DFT results

Calculations on AlB7P8 [#25] with r2SCAN+D3(BJ) yield a lattice constant a of 3.271 Å, a lattice constant b of 14.56 Å, a lattice constant c of 5.753 Å, a density of 2.124 g/cm³ and a mean distance to the nearest neighbour of 1.880 Å.